When interstitial hydrogen in amorphous indium gallium magnesium oxide (In:Ga:Mg = 1:1:1) (charge +1, H bonded to an O whose neighbours are Mg at 2.08 Å, Mg at 2.09 Å, In at 2.10 Å, next O at 1.67 Å from the H) is calculated with r2SCAN meta-GGA (remark: a learned potential made the glass; this method's wavenumbers just missed their lab check), the O-H stretching frequency in the harmonic approximation is 3086 cm-1, the O–H bond length is 0.997 angstrom and the Bader charge of the hydrogen atom is 0.61 e. When interstitial hydrogen in amorphous gallium tin zinc oxide (Ga:Sn:Zn = 1:2:4) (hydroxyl on Zn and Sn (O–metal distances 1.99 and 2.05 Å in that order), charge -1, closest O to H outside the hydroxyl at 1.71 Å) is calculated with r2SCAN meta-GGA (remark: a learned potential made the glass; this method's wavenumbers just missed their lab check), the O-H stretching frequency in the harmonic approximation is 3383 cm-1, the O–H bond length is 0.980 angstrom and the Bader charge of the hydrogen atom is 0.62 e. When interstitial hydrogen in amorphous indium tin zinc oxide (In:Sn:Zn = 4:1:1) (q = +1, hydroxyl site: O coordinated by Sn (2.14 Å), In (2.19 Å), In (2.56 Å), next O 2.01 Å away from H) is calculated with r2SCAN meta-GGA (remark: a learned potential made the glass; this method's wavenumbers just missed their lab check), the O-H stretching frequency in the harmonic approximation is 3442 cm-1, the O–H bond length is 0.982 angstrom and the Bader charge of the hydrogen atom is 0.61 e. We ran r2SCAN meta-GGA on interstitial H in amorphous In-Mg oxide (In:Mg = 5:1) (charge -1, as a hydroxyl whose O is bonded to In at 2.15 Å, In at 2.16 Å, In at 2.26 Å, with the next O 1.48 Å from H) (remark: a learned potential made the glass; this method's wavenumbers just missed their lab check) and found that its O-H stretching frequency in the harmonic approximation is 2745 cm-1, its O–H bond length is 1.010 angstrom and its Bader charge of the hydrogen atom is 0.62 e. When interstitial H in amorphous In2O3 (in cells of 150 atoms) (charge -1, as a hydroxyl whose O is bonded to In at 2.12 Å, In at 2.16 Å, In at 2.31 Å, with the next O 1.93 Å from H) is calculated with r2SCAN meta-GGA (remark: a learned potential made the glass; this method's wavenumbers just missed their lab check), the O-H stretching frequency in the harmonic approximation is 3467 cm-1, the O–H bond length is 0.977 angstrom and the Bader charge of the hydrogen atom is 0.59 e. We ran r2SCAN meta-GGA on a-Ga-Sn-O (Ga:Sn = 1:1) containing an H_i defect (hydroxyl on Ga and Sn (O–metal distances 1.93 and 2.11 Å in that order), charge -1, closest O to H outside the hydroxyl at 1.3 Å) (remark: a learned potential made the glass; this method's wavenumbers just missed their lab check) and found that its O-H stretching frequency in the harmonic approximation is 1752 cm-1, its O–H bond length is 1.083 angstrom and its Bader charge of the hydrogen atom is 0.65 e.